DFT results

- amorphous multicomponent oxide with In, Ga and Zn cations in a mole ratio of 1:3:2, In atom (with a share of the trapped electrons; neighbours O at 2.05, 2.19 and 2.27 Å; nearest metal In at 2.91 Å; 1.8 Å from the defect) at an O vacancy with one H 2.5 Å away (charge -1; as H on metal; the missing O was bonded to 2 In, 1 Ga and 1 Zn; the metals nearest to the vacant site are In at 1.8 Å, In at 1.9 Å, Ga at 2.3 Å, Zn at 2.5 Å and Zn at 3.7 Å): LAK on r²SCAN geometries (remark: such values missed their lab check, which had only other elements; a learned potential made the glass; metals trap two of the electrons, and in HSE06 such forms are almost never as stable as charge +1) ¹¹⁵In NQCC (C_Q) -376 MHz, quadrupolar asymmetry parameter η_Q 0.65